When GaZnAuTi (Pmmm) is calculated with HSE06 hybrid DFT, the ΔEf is -0.35 eV/atom.

We ran GGA-PBEsol on RbSbO2 (C2/c) and found that its ΔEf is -1.53 eV/atom.

When CsRbO2 (Imm2) is calculated with r2SCAN meta-GGA, the ΔEf is -1.16 eV/atom.

We ran PET-OMat-S (machine-learned potential) on GeSi3C3Sn (Cm) and found that its ΔEf is 0.29 eV/atom.

When PbSe2 (Fd-3m) is calculated with r2SCAN meta-GGA, the ΔEf is -0.11 eV/atom.

We ran r²SCAN+rVV10 on Ga2Lu2La (I4/mmm) and found that its ΔEf is -0.54 eV/atom.

When Au2InGaO4 (Pmma) is calculated with r2SCAN meta-GGA, the ΔEf is -1.22 eV/atom.

When MoWZrTa (P4mm) is calculated with SCAN+rVV10, the ΔEf is 0.03 eV/atom.

When Ni3RuSi2 (P4mm) is calculated with DFT-LDA, the ΔEf is -0.54 eV/atom.

When Ag3TiRh4 (P4/mmm) is calculated with r2SCAN meta-GGA, the ΔEf is -0.02 eV/atom.

We ran DFT-LDA on LuLa3O6 (P3m1) (remark: doubtful: it includes the strain energy of another functional's geometry) and found that its ΔEf is -3.70 eV/atom.

When ordered SrTa0.5Nb0.5F7 (Pm) is calculated with r²SCAN+D3(BJ)-ATM, the ΔEf is -3.79 eV/atom.

When ordered GaTe0.25Se0.5S0.25 (Pm) is calculated with HSE06+D3(BJ), the ΔEf is -0.62 eV/atom.

When Cd4BeSe5 (R3m) is calculated with TM (remark: doubtful: it includes the strain energy of another functional's geometry), the ΔEf is -0.49 eV/atom.

When W2BiAgO8 (I-4) is calculated with SCAN (remark: doubtful: it includes the strain energy of another functional's geometry), the ΔEf is -1.83 eV/atom.

We ran HSE06 hybrid DFT on Cd2Ge (Fm-3m) and found that its ΔEf is 0.09 eV/atom.